orthorhombic HfZrTi6Ge4 (Amm2, orthorhombic)
functional: r²SCAN
bulk modulus B_0: 134 GPa

monoclinic Ag2Ga4As2Se3S (C2, monoclinic)
functional: PBEsol
bulk modulus B_0: 64 GPa

orthorhombic Hf2AlSi2 (Immm, orthorhombic), (100) surface plane, 3.8 Å film
functional: HSE06
computed E_g: 0.00 eV

CsNaTlSb (R3m)
functional: HSE06
cell parameter a: 5.221 Å
unit cell dimension c: 20.57 Å
calculated density: 4.946 g/cm3
nearest-neighbor distance averaged over all atoms: 3.327 Å
mean Sb–neighbor distance (6 nearest neighbors): 3.189 Å